Calculated properties

Zr2Cu2SiGeAs2 (P-4m2)
functional: HSE06
remark: doubtful: it includes the strain energy of another functional's geometry
ΔH_mix relative to ZrCuGeAs (P4/nmm) and ZrCuSiAs (P4/nmm): 1.568 meV atom⁻¹